DFT results

Si(110), with one H on each top Si atom, etch step (*Si)(*SiH)2SiCl + HCl(g) → (*SiH)2SiCl2 + *SiH (HCl breaking the Si-Si back bond), 1.25 nm² cell; transition-state theory on HSE06-D3(BJ)//r²SCAN+rVV10 (remark: r2SCAN+rVV10 missed its lab check on barriers); log10 of the forward rate per vacant site (s⁻¹) from the gas at a reactant partial pressure of 1 Torr and 25 °C -31.5; log10 of the forward rate per vacant site (s⁻¹) from the gas at a reactant partial pressure of 1 Torr and 250 °C -16.4; log10 of the forward rate per vacant site (s⁻¹) from the gas at a reactant partial pressure of 1 Torr and 600 °C -8.3; log10 of the elementary-step rate constant in s⁻¹ from the adsorbed state at T = 25 °C -25.5; log10 of the elementary-step rate constant in s⁻¹ from the adsorbed state at T = 250 °C -9.3